First-principles data

Crystal & Case & Functional & Remark & Result \\
\hline
α-cristobalite SiO2(101) with 4.9 single silanols per nm² & band of the bend of OH bonded to Si (mixed with the Si-O stretch of OH bonded to Si; motion of the slab's own bonds; the lower in wavenumber of 2 such; 2 modes per cell) at the reacting site before the step O-HfCl3* + Me2NNH2 → O-HfCl2(NHNMe2)* + HCl (earlier: HfCl4 binds at O-H and loses Cl as HCl), 1.6 nm² cell & rev-vdW-DF2 & not checked against measurements; less sure, as it couples to atoms that were held & infrared intensity (per cell, field normal to the surface) 43 km/mol \\
short-circuited TiN(111)/Pca2_1-HfO2(001)/TiN(111) heterostructure with each electrode terminated by its Ti plane & 8 cation planes thick, rock-salt TiN strained to fit the film, abrupt single-domain model, polarization counted from cubic fluorite, with 1 O removed for each outermost cation at its top interface, polarized toward the top interface, at the interface that the polarization points away from & r²SCAN+rVV10 & not checked against measurements & areal density of contacts from the film's O to the electrode's Ti 22.9 per nm²; shortest length of contacts from the film's O to the electrode's Ti 2.06 Å; mean length of contacts from the film's O to the electrode's Ti 2.16 Å; areal density of contacts from the film's Hf to the electrode's Ti 28.0 per nm²; shortest length of contacts from the film's Hf to the electrode's Ti 2.90 Å; mean length of contacts from the film's Hf to the electrode's Ti 3.44 Å \\
amorphous Ga-Zn oxide (Ga:Zn = 2:1) & Ga atom (neighbours O at 1.84, 1.88 and 1.94 Å; H at 1.60 Å; nearest metal Ga at 2.86 Å; 1.6 Å from the defect) at an O vacancy holding two H (charge 0; as two H on metals; the missing O was bonded to 2 Ga and 1 Zn; nearest metals Ga at 2.0 Å, Zn at 2.0 Å, Ga at 2.3 Å, Ga at 3.2 Å and Ga at 3.2 Å) & r²SCAN ΔSCF & not checked against measurements; a learned potential made the glass & core-level Ga 2p binding-energy shift (relative to its element's mean in the defect-free film) 0.26 eV \\
the gas-phase reaction MoO2(acac)2 + SiH3NHSiH3 → MoO(N(SiH3)2)(acac)2(OH) & second reactant: a molecular model of an imide bridge; surface modeled: silicon nitride; acac: acetylacetonate & transition-state theory with Eckart tunneling on PBE0-D3(BJ)//ωB97X-D3(BJ) & not checked against measurements; part of the path wasn't followed, so the barrier may be higher & log10 of the rate constant in cm³ molecule⁻¹ s⁻¹ (100 °C, high-pressure limit) -32.4; log10 of the rate constant in cm³ molecule⁻¹ s⁻¹ (200 °C, high-pressure limit) -29.2; log10 of the rate constant in cm³ molecule⁻¹ s⁻¹ (300 °C, high-pressure limit) -27.0; log10 of the rate constant in cm³ molecule⁻¹ s⁻¹ (400 °C, high-pressure limit) -25.4 \\